The W_Hf–O_i pair in HfZrO4 (hafnium zirconium oxide) (Pc) (polar orthorhombic phase, Hf and Zr in alternate (001) planes, charge +1, spin 1/2, about C1 symmetry, nucleus: W with 7 O at 1.91 to 2.10 Å, part of the defect, 1.95 Å from the atom with the most spin) was studied in HSE06 (remark: this charge is never the stable one), where its N↑ − N↓ in the atom's Voronoi cell equals -0.030 electrons, its local s-channel spin population (PAW-sphere projection) equals -0.012 electrons, its spin-up minus spin-down p occupation in the atom's PAW sphere equals -0.001 electrons, its d-orbital spin population in the atom's PAW sphere equals -0.030 electrons and its atomic f spin population ρf (PAW sphere) equals -0.001 electrons.

The O_As–Te_As pair in zinc-blende GaAs (F-43m) (charge +1, spin 1/2, about C1 symmetry, nucleus: Ga with 4 As at 2.45 Å, 4.05 Å from the atom with the most spin, the lower in isotropic coupling's size of 2 such) was studied in PBEsol on HSE06 geometries (remark: this charge is never the stable one), where its N↑ − N↓ in the atom's Voronoi cell equals 0.022 electrons.

Within HSE06, a Ca_i center in diamond cubic Si (Fd-3m) (charge 0, spin 1, about C3v symmetry, nucleus: Si with 4 Si at 2.35 to 2.36 Å, 5.99 Å from the atom with the most spin, mean of 3 alike) (remark: probably depends on the cell's size) is found to have a N↑ − N↓ in the atom's Voronoi cell of 0.008 electrons and a local s-channel spin population (PAW-sphere projection) of 0.003 electrons.

Within PBEsol on HSE06 geometries, a Pd_Sn center in cassiterite (SnO2) (charge -1, spin 1/2, about C2h symmetry, nucleus: Sn with 6 O at 2.00 to 2.08 Å, 3.19 Å from the atom with the most spin, mean of 2 alike) is found to have a N↑ − N↓ in the atom's Voronoi cell of 0.003 electrons.

The C_N–Ge_Al pair in 2H-AlN (charge +1, spin 1/2, about Cs symmetry, nucleus: N with 4 Al at 1.86 to 1.91 Å, 3.15 Å from the atom with the most spin, mean of 2 alike) was studied in r2SCAN on HSE06 geometries, where its N↑ − N↓ in the atom's Voronoi cell equals 0.029 electrons.

Within r2SCAN on HSE06 geometries, a Cd_Si center in 4H-SiC (P63mc) (4H polytype, charge -1, spin 1/2, on the hexagonal site of Si, about C1 symmetry, nucleus: Si with 4 C at 1.84 to 1.89 Å, 1.84 Å from the atom with the most spin, mean of 2 alike) is found to have a N↑ − N↓ in the atom's Voronoi cell of 0.001 electrons.

Within DD-PBE0 on HSE06 geometries, the Ti_Hf–Zr_Hf pair in polar orthorhombic HfO2 (Pca21) (charge +1, spin 1/2, about C1 symmetry, nucleus: Zr with 7 O at 2.01 to 2.51 Å, part of the defect, 4.68 Å from the atom with the most spin) (remark: a lower, rearranged state exists; the electron may be partly the host's own) is found to have a N↑ − N↓ in the atom's Voronoi cell of 0.001 electrons.

Within r2SCAN on HSE06 geometries, Si on Y's site in cubic Y2O3 (Ia-3) (charge 0, spin 1/2, on the Y site with 6 O at a mean 2.28 Å, about C1 symmetry, nucleus: Y with 6 O at 2.20 to 2.65 Å, with the most spin) (remark: this charge is never the stable one) is found to have a N↑ − N↓ in the atom's Voronoi cell of 0.233 electrons.

The Ga_Si–K_i pair in alpha-quartz SiO2 (charge +1, spin 1/2, about C1 symmetry, nucleus: Si with 4 O at 1.59 to 1.69 Å, 1.69 Å from the atom with the most spin) was studied in HSE06 (remark: HSE06, which gave the structure, may spread the hole too far), where its N↑ − N↓ in the atom's Voronoi cell equals -0.008 electrons, its local s-channel spin population (PAW-sphere projection) equals -0.003 electrons, its spin-up minus spin-down p occupation in the atom's PAW sphere equals -0.007 electrons and its d-orbital spin population in the atom's PAW sphere equals -0.001 electrons.

The N_O–P_Si pair in tetragonal HfSiO4 (I41/amd) (charge -1, spin 1/2, about C1 symmetry, nucleus: P with 3 O at 1.55 to 1.58 Å and 1 N at 1.56 Å, part of the defect, 3.65 Å from the atom with the most spin) was studied in HSE06 (remark: this charge is never the stable one), where its N↑ − N↓ in the atom's Voronoi cell equals 0.010 electrons, its spin-up minus spin-down p occupation in the atom's PAW sphere equals 0.005 electrons and its d-orbital spin population in the atom's PAW sphere equals 0.004 electrons.

Within PBEsol on HSE06 geometries, the Cu_Zn–Si_Zn pair in wurtzite ZnO (P63mc) (charge +2, spin 1/2, about C1 symmetry, nucleus: Cu with 3 O at 1.88 to 1.89 Å, part of the defect and with the most spin) is found to have a N↑ − N↓ in the atom's Voronoi cell of 0.550 electrons.

Ga on Si's site next to a vacancy of Si in zinc-blende SiGe (F-43m) (an ordered alloy, charge 0, spin 1/2, about C1 symmetry, nucleus: Si with 4 Ge at 2.39 to 2.43 Å, 5.95 Å from the atom with the most spin) was studied in PBEsol on HSE06 geometries, where its N↑ − N↓ in the atom's Voronoi cell equals 0.035 electrons.